Calculated properties

Formula & Symmetry & Method & E$_{form}$ [eV atom⁻¹] \\
\hline
tetragonal Sr$_5$CaCd$_4$ & P4/mmm & PET-OMat-S (machine-learned potential) & -0.27 \\
monoclinic Ga$_2$AlPS$_3$ & Cm & DFT (PBEsol) & -0.71 \\
V3Hf2Ta3C8 & P2/m & MACE-MPA-0 (machine-learned potential) & -0.66 \\
rhombohedral BaAl$_2$TiO$_6$ & R32 & RPA@r²SCAN & -2.95 \\